Calculated properties

HF attack on a Ga(OH)2(H2O)-PH2 cluster representing GaP with Ga–P bond rupture in aqueous medium, 2 added explicit waters, c(etchant) = 1 mol/L, via initial addition of the new group to the metal
functional: r²SCAN-D4/SMD//B3LYP-D4
remark: this method missed its lab check; the metal has fewer neighbors than in many solids, so may react far more easily than its film; the metal may hold too few waters; ωB97M-V's barriers on metals are below measured ones
Gibbs free energy barrier at 25 °C (largest rise from the reactants or any preceding minimum): 54.0 kJ/mol
log10 k (Eyring, per bond, k in s⁻¹, 25 °C, 1 M etchant): 3.3

acid-promoted hydrolysis of the Ta–N linkage in TaO(OH)2-NHTaO(OH)2, a molecular model of surface-oxidised tantalum nitride, by H3O⁺ in the aqueous phase, extra explicit H2O: 3, etchant: 1 mol/L, reaction type: hydrolysis
functional: ωB97M-V/C-PCM//B3LYP-D4
remark: this method missed its lab check; the metal has fewer neighbors than in many solids, so may react far more easily than its film; the metal may hold too few waters; ωB97M-V's barriers on metals are below measured ones; forms with a further bridge, which can be much lower, were left out
Gibbs free energy barrier at 25 °C (largest rise from the reactants or any preceding minimum): 50.0 kJ/mol
log10 k (Eyring, per bond, k in s⁻¹, 25 °C, 1 M etchant): 4.0

the aqueous cleavage of the Si-O bond of SiF2-O in the ring SiF2O(SiH2O)2 (a cluster model of strained SiO2) by HF, 3 further explicit waters, etchant at 1 mol/L, associative path
functional: PBE0-D3(BJ)/SMD//B3LYP-D4
remark: this method missed its lab check
Gibbs free energy barrier at 25 °C (largest rise from the reactants or any preceding minimum): 45.2 kJ/mol
log10 k (Eyring, per bond, k in s⁻¹, 25 °C, 1 M etchant): 4.9

aqueous oxidation of the Si-Si bond of SiH2-SiH2 in the ring SiH2(SiH2)3 (a cluster model of amorphous silicon) by HO2⁻, 3 further explicit waters, etchant at 1 mol/L, a second alternative to the lowest path found, multistep oxidation
functional: DLPNO-CCSD(T)/CBS//B3LYP-D4 plus ωB97M-V/SMD solvation
remark: this method missed its lab check
Gibbs free energy barrier at 25 °C (largest rise from the reactants or any preceding minimum): 33.8 kJ/mol

acid hydrolysis of the B–N bond in the SiBN cluster model B(OH)2-NHSiH3 by aqueous H3O⁺, 3 additional explicit waters, etchant concentration 1 mol/L, associative mechanism, alternative to the lowest-energy path located
functional: LC-ωPBE-D3(BJ)/SMD//B3LYP-D4
remark: this method missed its lab check
Gibbs free energy barrier at 25 °C (largest rise from the reactants or any preceding minimum): 55.0 kJ/mol

aqueous-phase hydrolytic Si–Br bond scission facilitated by H3PO4 in the Si(SiH3)3–Br cluster representing a halogen-etched Si surface, associative pathway, 3 additional explicit waters, etchant concentration 1 mol/L
functional: PBE0-D3(BJ)/SMD//B3LYP-D4
remark: this method missed its lab check; rough, as its top isn't a saddle
Gibbs free energy barrier at 25 °C (largest rise from the reactants or any preceding minimum): 41.8 kJ/mol
log10 k (Eyring, per bond, k in s⁻¹, 25 °C, 1 M etchant): 5.5

Hf–O bond cleavage in Hf(OH)3-OHf(OH)3 (a cluster model of HfO2) by OH⁻ in aqueous solution, extra explicit H2O: 2, etchant: 1 mol/L, reaction type: hydrolysis
functional: LC-ωPBE-D3(BJ)/SMD//B3LYP-D4
remark: this method missed its lab check; the metal has fewer neighbors than in many solids, so may react far more easily than its film; the metal may hold too few waters; ωB97M-V's barriers on metals are below measured ones; forms with a further bridge, which can be much lower, were left out
Gibbs free energy barrier at 25 °C (largest rise from the reactants or any preceding minimum): 57.4 kJ/mol
log10 k (Eyring, per bond, k in s⁻¹, 25 °C, 1 M etchant): 2.7

Si-H cleavage reaction between the OH⁻ anion and SiGe in aqueous media (cluster model: Si(GeH3)(SiH3)(OH)-H), associative pathway, 3 additional explicit waters, etchant concentration 1 mol/L
functional: PBE0-D3(BJ)/SMD//B3LYP-D4
remark: this method missed its lab check
Gibbs free energy barrier at 25 °C (largest rise from the reactants or any preceding minimum): 53.5 kJ/mol
log10 k (Eyring, per bond, k in s⁻¹, 25 °C, 1 M etchant): 3.4